* Ca$_{2}$AuZn$_{7}$ (P$\bar{4}$m2): DFT (r2SCAN) volume 18.8 Å³/atom
* Ag3AuZn4 (I4/mmm): DFT (r2SCAN) volume 15.5 Å³/atom
* Rb$_{3}$NaTiO$_{4}$ (P2$_{1}$/c): DFT (r2SCAN) volume 19.1 Å³/atom
* C$_{13}$H$_{20}$BrNO$_{2}$ (P$\bar{1}$): r2SCAN+rVV10 volume 9.0 Å³/atom